{"compound": "Zr4PdP", "space_group": "P4/mcc", "method": "r²SCAN", "formation energy from the elements [eV atom⁻¹]": -0.79}